Within r2SCAN+rVV10, UAsSe4 [P2/m] is found to have a shortest As–Se distance of 2.70 angstrom and a shortest U–Se distance of 2.71 angstrom.